Calculated properties

Task: estimate the HSE06 (partly with r²SCAN force constants) + T-matrix and Boltzmann transport result for the point defect Fe_Ga in IGZO [R3m] (ordered model, charge +1, 4 unpaired electrons, no free-carrier scattering, 1e20 defects/cm³) (remark: the same calculation in r2SCAN missed its lab check on dopants that give free carriers; leaves out scattering by the defect's spin or reorientation; the change in the bonds probably reaches beyond the atoms calculated; the real, disordered material conducts heat much less well).
Answer: average defect scattering rate of 1.5 THz phonons from mass contrast alone 0.020 ns⁻¹

Task: estimate the HSE06-D3(BJ)//r²SCAN+rVV10 result for the etch step *OH + *OH → *O + H2O(g) (H2O forming from OH and a neighbouring OH; once the site has reacted with 2 HF) on bare rutile GeO2(110) (1.07 nm² cell) (remark: sensitive to the slab's thickness).
Answer: calculated transition-state bandgap of the thin slab with surface states 3.56 eV, calculated thin-slab E_gap incl. surface states after reaction and desorption of any volatile product 3.47 eV, highest occupied energy level of the slab relative to vacuum after the reaction step and removal of any gaseous product -9.68 eV and E_LUMO − E_vac of the slab (after the step, any gaseous product desorbed) -6.21 eV

Task: estimate the HSE06 hybrid DFT result for Sr on Hf's site next to W on Hf's site in HfZrO4 [Pc] (an ordered alloy, in its lowest form at each charge) (remark: its two charges lie on unlike sites or axes; not checked against measurements).
Answer: ε(-/2-) − E_v 3.93 eV, ∂(ε(-1/-2) − E_VBM)/∂P 15 meV/GPa and pressure coefficient of the depth of the (-1/-2) charge transition level below the conduction band edge -4 meV/GPa

Task: estimate the r2SCAN meta-GGA result for an O atom (bonded to 1 In and 3 Zn; 2.53 Å from the defect) at an O vacancy (charge +2; the missing O was bonded to 1 In and 3 Zn; nearest metals Zn at 2.2 Å, Zn at 2.2 Å, Zn at 2.3 Å, In at 2.4 Å and Zn at 3.0 Å) in amorphous mixed oxide of indium, gallium and zinc in the atomic proportions 1:3:6 (remark: not checked against measurements; a learned potential made the glass; includes a lasting rearrangement of the glass; without the cell's charged background, about 0.2 eV higher per unit of positive charge; with the core hole its sign may differ).
Answer: initial-state ΔBE(O 1s) vs. the O mean in the defect-free film 0.41 eV and ΔE_B(O 1s, initial state) with respect to the same site in the defect-free cell 0.69 eV

Task: estimate the RPBE result for a Si dangling bond (backed by two Si and one O) near the interface of SiO2 on Si(001) (1.2 Å into the Si from interface 1, total charge 0, reaction: Si-H + NH3 → Si-NH2 + H2) (remark: one path at one site in one model; not checked against measurements).
Answer: energy of the initial state with respect to a lone neutral passivated site and a free NH3 molecule 0.27 eV, energy of the transition state with respect to a lone neutral passivated site and a free NH3 molecule 1.27 eV and final-state energy E_FS measured from the neutral passivated site and gas-phase NH3 at infinite separation 0.44 eV

Task: estimate the PBEsol on r²SCAN geometries result for Fe migration by the vacancy mechanism in Ti [P63/mmc] (on Ti's site, paired with a vacancy of Ti) (remark: the same calculation in r2SCAN missed its lab check on differences between solutes; a lower path may be missing).
Answer: Q with thermal equilibrium vacancies 2.77 eV and activation energy for diffusion with a frozen-in vacancy concentration 0.55 eV

Q: What does PBE0-D3(BJ)/SMD//B3LYP-D4 with 12 explicit outer waters give for the aqueous half-reaction [TiOF(H2O)4]⁺ + e⁻ ⇌ [TiF(OH)2(H2O)3] (remark: the method's mean absolute error on like measurements is 0.19 V)?
A: The standard half-cell reduction potential versus SHE is -0.38 V.

Q: What does r2SCAN meta-GGA give for Ge on Zn's site in MgZn7Se8 [F-43m] (an ordered alloy, on the 4b site with 4 Se neighbours at a mean 2.47 Å)?
A: The QTAIM charge of the Ge atom with the defect in the +2 charge state is 1.06 e, the QTAIM charge of the Ge atom with the defect in the +1 charge state is 0.83 e and the QTAIM charge of the Ge atom with the defect in the 0 charge state is 0.73 e.

Task: estimate the ωB97M-V/SMD//B3LYP-D4 result for the rupture of the Si–Si bond in SiH(OH)2-SiH3 (a cluster representing silicon) by hydrolysis in aqueous medium with H3PO4 as promoter (3 further explicit waters, etchant at 1 mol/L, direct path with no adduct) (remark: this method missed its lab check).
Answer: ΔE‡_elec(gas) contribution to ΔG‡ (25 °C) 25.6 kJ/mol, implicit solvation contribution to the free energy barrier at 25 °C 18.0 kJ/mol, zero-point vibrational energy (ZPVE) contribution to the Gibbs energy of activation at 25 °C 4.3 kJ/mol, thermal enthalpy contribution to ΔG‡ at 25 °C -2.8 kJ/mol and entropic component of the activation free energy (−TΔS, 25 °C) 57.3 kJ/mol

Q: What does r²SCAN+rVV10//rev-vdW-DF2 give for dissociation of adsorbed Rh(acac)(CO)2 into Rh(CO)2* and acac* on rhodium(111) bearing a C2H5 precoverage of 5.1 nm⁻² (1.57 nm² cell, acac: acetylacetonate) (remark: the same calculation in rev-vdW-DF2 missed its lab check on clean surfaces' barriers; the barrier may be too high, as the path starts above the reactants' lowest state; a lower path may have been missed; the slab's lower magnetic state isn't used)?
A: The E_a from the adsorbed reactant is 2.20 eV and the E_a,app (from the gas-phase reactant) is -0.03 eV.

Task: estimate the LAK on r²SCAN geometries result for an O atom (bonded to 2 Ga and 2 Zn; to 2 Ga and 1 Zn without the defect; 3.39 Å from the defect) at an O vacancy holding one H (charge -1; as H on metal; the missing O was bonded to 2 Ga and 1 Zn; nearest metals Ga at 1.2 Å, Ga at 1.8 Å, Zn at 2.1 Å, Ga at 3.4 Å and Ga at 3.7 Å) in amorphous Ga-Zn-O with Ga:Zn = 1:1 (remark: such values missed their lab check; a learned potential made the glass; metals trap two of the electrons).
Answer: C_Q (e²qQ/h) of ¹⁷O 2.83 MHz

Task: estimate the r2SCAN meta-GGA result for an excess carbon atom in a-Ti42C17N41 (in one cell, at the highest saddle of the easiest endless path, with nearby atoms N 1.37, Ti 2.12, Ti 2.16, Ti 2.68 Å away) (remark: a learned potential made the glass).
Answer: ω_im of C in the fixed host, lowest of three modes 35 cm-1, intermediate of the three vibrational eigenfrequencies of the C atom in a static host 594 cm-1 and highest of the three C vibrational frequencies with host atoms fixed 762 cm-1

Q: What does DD-r²SCAN give for Os on Ti's site in rutile TiO2 [P42/mnm] (net spin 0 μB at charge +4 and 1 μB at charge +3) (remark: an unsure charge correction; depends on the cell's size; such barriers missed their lab check, and real ones can be far lower)?
A: The Marcus electron-capture barrier, q = +4 is 1.19 eV.

Task: estimate the DD-PBE0 on HSE06 geometries result for the point defect Nb_Hf in monoclinic hafnium(IV) oxide [P2_1/c] (charge 0, spin 1/2, about C1 symmetry, nucleus: Hf with 7 O at 2.05 to 2.24 Å, 3.4 Å from the atom with the most spin) (remark: hardly checked against measurements for such a metal; the isotropic part lacks core polarization).
Answer: ¹⁷⁷Hf Fermi contact hyperfine interaction 6.29 MHz and ¹⁷⁷Hf dipolar HFC A_dip (A∥ = A_iso + 2A_dip) 0.52 MHz

Task: estimate the HSE06 hybrid DFT result for Zn on Al's site next to a vacancy of Al in wurtzite AlN [P63mc] (charge -1, spin 3/2, about Cs symmetry, nucleus: Al with 4 N at 1.83 to 1.90 Å, 3.86 Å from the atom with the most spin, mean of 2 alike) (remark: the isotropic part lacks core polarization).
Answer: isotropic ²⁷Al HFCC -7.74 MHz and b(²⁷Al) = (A_∥ − A_iso)/2 0.43 MHz

Q: What does rev-vdW-DF2 give for CH3NCH2 adsorbed on the Al/Ru-terminated RuAl(110) surface (remark: this method missed its lab check)?
A: The adsorption energy ΔE_ads (exothermic negative) is -1.91 eV and the ΔE_f (vs. CH4(g), NH3(g), H2(g)) is 1.20 eV.

Task: estimate the dielectric-dependent r²SCAN hybrid on r²SCAN geometries result for Ga substituting for Si at the vacancy-type Frank partial dislocation in elemental silicon [Fd-3m] (Burgers vector 1/3⟨111⟩, line along ⟨110⟩, fault plane (111), core structure: 5/7 ring, with every atom fourfold, one defect per 15.4 Å of line) (remark: the same calculation in r2SCAN missed its lab check).
Answer: binding energy to the dislocation in charge state -1 (positive = attractive) 0.50 eV

Q: What does DFT-LDA give for Zr-site-substituted SrZrO3 in the perovskite structure (2 Hf per 8 f.u.) (one quasi-random cell, stress-free, space group P21/m, pseudocubic axes a ≤ b ≤ c, single domain at 0 K and fixed strain) (remark: the same calculation in r2SCAN+rVV10 missed its lab check)?
A: The mean zero-frequency dielectric permittivity ε(0) is 31.5, the a-axis static dielectric constant is 33.3, the static ε_r along b is 30.4 and the static dielectric constant along c is 30.9.

Q: What does CCSD(T)//ωB97X-D3(BJ) give for the gas-phase dissociation Sc(NH2)(OEt)2 → Sc(NH2)(OEt) + OEt (remark: not checked against measurements; a structure keeps a stray imaginary mode)?
A: The BDE at 0 K is 5.18 eV.

Task: estimate the DD-RSH-CAM result for Sb on Se's site in α-GeSe [Pnma] (remark: may be too deep; a charge may not be stable; a less sure level; this method missed its lab check).
Answer: ε(+/0) − E_v 0.03 eV and E_c − ε(+/0) 1.28 eV

Q: What does HSE06 ΔSCF on r²SCAN+rVV10 geometries give for an O atom (in C2H3O2; bonded to C, and to La of the surface; accepting an H bond from O; one of 2 alike) of reacted acetic acid (split into C2H3O2 (on La) and H (on O)) on hydroxyl-terminated hexagonal La2O3(0001) with a surface OH density of 10.0 nm⁻² (coverage 0.83 per nm²) (remark: its lab check passed, but had no case like this; one of several forms of this termination; the surface is metastable, as it has a lower form; the substrate's O line converged slowly; other products may be lower; a little less sure, as it converged slowly)?
A: The O 1s core-level shift with respect to the substrate line is 3.31 eV.

Task: estimate the PBE0-D3(BJ)/SMD//B3LYP-D4 result for the Si-Si bond of SiF2-Si on an edge of an H-terminated ten-atom silicon cluster (a (100) surface model), oxidized by H2O2 in the presence of HCl in water (3 further explicit waters, etchant at 1 mol/L, its parts already together, an alternative to the lowest path found, one-step oxidation) (remark: this method missed its lab check).
Answer: free energy of activation ΔG_act (25 °C, max. rise from reactants or any prior minimum) 76.6 kJ/mol

Q: What does PBEsol on r²SCAN geometries give for vacancy-mediated indium diffusion in moly disilicide [I4/mmm] (on Si's site, paired with a vacancy of Si, rich limits set by the pure elements or spontaneous vacancies, ignoring other compounds) (remark: the same calculation in r2SCAN missed its lab check; may not be converged with the cell's size; diffusion in real samples may be far faster)?
A: The diffusion activation energy at the equilibrium vacancy concentration under Mo-rich conditions is 2.30 eV and the diffusion activation energy at the equilibrium vacancy concentration under Si-rich conditions is 3.20 eV.

Task: estimate the r2SCAN meta-GGA result for As replacing Si at the NiSi2(111)/TiN(111) coincidence interface (Si-terminated NiSi2, Ti-terminated TiN) (most stable site, one solute atom per 0.88 nm², matched at 7:12 surface cells, rotated by 10.9°, TiN strained by -2.8% and -2.8%) (remark: an idealized interface, with no sites tried inside the TiN).
Answer: d_min(As-Ni) at the As solute 2.38 Å, d_min(As-Ti) at the As solute 2.61 Å, d_min(As-Si) at the As solute 2.88 Å, Bader charge on the As solute atom -0.81 e and Voronoi volume of the As solute 15.3 Å^3

Q: What does PBEsol on rescaled r²SCAN geometries give for vacancy-trapped nitrogen in rhenium [P6_3/mmc] (vacancies in equilibrium, under 1 bar each of NH3 and H2, if no compound forms) (remark: not checked against measurements)?
A: The log10 of the nitrogen solubility (atoms per host atom) at 100 °C is -43.6, the log10 of the nitrogen solubility (atoms per host atom) at 400 °C is -23.3 and the log10 of the nitrogen solubility (atoms per host atom) at 800 °C is -13.7.

Task: estimate the r²SCAN+rVV10 result for the ligand transfer F* + Sn(acac)2 → acac* + SnF(acac), which hands acac to a top Mg atom (originally bonded to 5 F) on MgF2 (110) (1.58 nm² cell).
Answer: zero-point correction to the adsorption energy before reaction 0 eV and change in zero-point energy from the separated reactants to the separated products -0.01 eV

Q: What does r2SCAN meta-GGA give for a W atom (bonded to 2 O at 2.05 to 2.07 Å and 6 W at 2.69 to 3.23 Å; bonded to the added O; in the electrode's outer plane that the polarization points towards) at interstitial O (1.9 Å into the orthorhombic Hf0.5Zr0.5O2 from the electrode's outer plane that the polarization points towards) in a stack of orthorhombic Hf0.5Zr0.5O2 sandwiched between W(001) electrodes with 6.0 additional O atoms/nm² (remark: one small model of the interface; the stack has a lower, rebuilt form; includes a wider rearrangement of the stack)?
A: The topological (Bader) charge of W in the ground state is 0.83 e.

Q: What does r²SCAN on HSE06 geometries give for a nearest-neighbor B_Ga–In_Ga pair in gallium mononitride (charge +1, spin 1/2, about C1 symmetry, nucleus: N with 4 Ga at 1.95 Å, 2.98 Å from the atom with the most spin) (remark: in a test radical the isotropic part was over 25% off the all-electron value)?
A: The a_iso(¹⁴N) is 5.10 MHz and the ¹⁴N anisotropic hyperfine constant b (A∥ = a + 2b) is 2.86 MHz.

Task: estimate the HSE06 hybrid DFT result for the point defect C_i in ordered In0.25Al0.75As [P-43m] (an ordered alloy) (remark: a lower state may be missing; this method missed its lab check on levels).
Answer: zero-phonon energy for electron capture at a centre of charge +1 1.27 eV, Franck-Condon shift d_FC for capture of an electron by a center of charge +1 0.46 eV, peak photon energy emitted if electron capture by the +1 charge state is radiative 0.80 eV and PL FWHM (300 K, electron capture, initial charge +1) 0.38 eV

Q: What does HSE06 on r²SCAN geometries give for an O atom (bonded to 3 In and 1 Zn; 3.62 Å from the defect) at interstitial H (charge -1; as a hydroxyl; nearest metals Ga at 2.3 Å, In at 2.5 Å, Ga at 2.5 Å, In at 2.6 Å and In at 2.9 Å) in amorphous mixed oxide of indium, gallium and zinc in the atomic proportions 3:2:1 (remark: such values missed their lab check; a learned potential made the glass; metals trap two of the electrons, and in HSE06 such forms are almost never as stable as charge +1; includes a lasting rearrangement of the glass)?
A: The C_Q (e²qQ/h) of ¹⁷O is 1.96 MHz.

Task: estimate the r²SCAN+rVV10 result for an I atom (no bond to the surface; accepting 3 H bonds from N; one of 2 alike) of reacted SiH2I2 (split into SiH2 (on N) and 2 × I (with no bond to the surface)) on TiN(111) with a complete NH monolayer at the would-be N positions (coverage 1.08 per nm²) (remark: an idealized termination; other products may be lower).
Answer: shortest HB length r_HB (H to acceptor, accepted from N–H) 2.36 Å and Δz above the uppermost heavy atom of the adsorbate-free surface 3.0 Å

Task: estimate the HSE06 on r²SCAN+rVV10 geometries result for 2H-WSe2 (P63/mmc) with O on 2.08% of the Se sites (6.7×10²⁰ cm⁻³) (bulk layered crystal, periodic array of neutral dopants, at the undoped r2SCAN+rVV10 lattice, no spin-orbit coupling) (remark: not checked against measurements).
Answer: valence-band shift ΔE_v relative to the undoped crystal, aligned at the host cores 0.039 eV, spectral weight retained by the valence band edge 97 %, O contribution to the valence band maximum 1.2 %, ΔE_C on doping (host-core aligned) 0.044 eV, remaining spectral weight at the bottom of the conduction band 96 % and O contribution to the conduction band minimum 0.2 %